| crystal | space group | method | mass density [g/cm3] | E_hull (compound itself excluded from the hull) [meV per atom] | atomization energy per atom [eV atom⁻¹] | density of states at the Fermi level [per eV per atom] |
|---|---|---|---|---|---|---|
| Co2BeSi | Fm-3m, cubic | r²SCAN | 6.85 | -53 | 4.98 | 0.28 |